According to GGA-PBEsol, tetragonal Ti₄Ir (I4/m) has a formation energy of -0.45 eV per atom.
According to r²SCAN, MgTaAu2 (P4/mmm) has a formation energy of -0.28 eV per atom.
At the GGA-PBEsol level, hexagonal MgAu₂Ga (P6₃/mmc) shows a formation energy of -0.47 eV per atom.
According to r²SCAN, monoclinic Al₄Se₃STe₂ (Cm) has a formation energy of -0.92 eV per atom.